Calculated properties

PBEsol run on Pt on AO-ended SrTiO3 at +0% strain finished: dead-layer equivalent oxide thickness = 0.472 Å of SiO₂, Schottky barrier to the conduction band = 0.297 eV
PBE run on Ir electrode with a contact layer of Ru on −1%-strained, BO2-terminated BaZrO3 surface-modified with Ca and Ge finished: dead-layer equivalent oxide thickness = -0.0118 Å of SiO₂, separation work = 3.11 J/m^2
LDA run on SrRuO3 on AO-ended SrTiO3 at +0% strain, with Ca in its skin, Ir first finished: dead-layer equivalent oxide thickness = 0.195 Å of SiO₂
PBEsol run on Au on AO-ended BaZrO3 at +0% strain, with Ti in its skin finished: dead-layer equivalent oxide thickness = -0.925 Å of SiO₂, equivalent oxide thickness (EOT) of the capacitor = 0.841 angstrom, Schottky barrier to the conduction band = 2.14 eV